Calculated properties

Rb<sub>4</sub>Pt<sub>3</sub>S<sub>5</sub> in R3c, No. 161 | HSE06 | calculated least direct gap 2.72 eV
HfSe<sub>2</sub>S in P2<sub>1</sub>/m, No. 11, temperature: 300, mass of: Se, mass: 32.1 | Boltzmann equation in r2SCAN+rVV10, with Se's mass set to 32.1 | mean lattice thermal conductivity at 300 K by the Boltzmann equation in r2SCAN, with one element's mass changed 2.83 W/(m K) | lattice thermal conductivity in its best direction at 300 K by the Boltzmann equation in r2SCAN, with one element's mass changed 4.94 W/(m K) | lattice thermal conductivity in its worst direction at 300 K by the Boltzmann equation in r2SCAN, with one element's mass changed 0.33 W/(m K) | ratio of the best direction's lattice thermal conductivity to the worst's at 300 K by the Boltzmann equation in r2SCAN, with one element's mass changed 14.94 | mean lattice thermal conductivity with one isotope of each element at 300 K by the Boltzmann equation in r2SCAN, with one element's mass changed 2.85 W/(m K) | mean width of the phonons, as a share of their frequency, at 300 K by the Boltzmann equation in r2SCAN, with one element's mass changed 5.20 %
NbZn<sub>2</sub>Ga in Cmcm, No. 63, (0 1 0) facet | r2SCAN | work function 4.50 eV
LiZn2GeO3N in Pmn21 | HSE06 | net moment 0.00 μB/atom